| crystal | symmetry | functional | volume per atom [Å3/atom] |
|---|---|---|---|
| Au₂AlBSe₄ | I4̄ | SevenNet-l3i5 (machine-learned potential) | 22.4 |